Within r²SCAN, a (111) slab of Bi2PdO4 [P4/ncc, No. 130] (a half layer of Bi termination above O, O, BiPdO, O, a half layer of Bi and O) is found to have a calculated surface band gap of 0.26 eV.
Within r2SCAN+rVV10, a (100) slab of Cs3CdCl5 [I4/mcm, No. 140] (CsCl2 termination above CsCdCl) is found to have a calculated surface band gap of 4.03 eV.
Within r2SCAN+U, a (001) slab of serrabrancaite (MnPO4·H2O) (a half layer of Mn termination above O) is found to have a calculated surface band gap of 1.66 eV.
Within r²SCAN, the (001) surface of Ca2B2O5 [P212121] (ending in O over Ca) is found to have a calculated surface band gap of 4.83 eV.
A (31-1) slab of CoF3 [C2/c, No. 15] (2 F termination above F) was studied in r2SCAN+U, where its calculated surface band gap equals 1.85 eV.
A (100) slab of pyrite-type MnSe2 (Se termination above Mn) was studied in r²SCAN, where its calculated surface band gap equals 0.77 eV.
The (10-1) surface of TiBO3 [C2/c] (ending in O over TiBO) was studied in r2SCAN+U, where its calculated surface band gap equals 1.56 eV.
A (100) slab of CuGa2AsSe2 [I-4m2, No. 119] (CuGa2AsSe2 termination above CuGa2AsSe2) was studied in r²SCAN, where its calculated surface band gap equals 0.00 eV.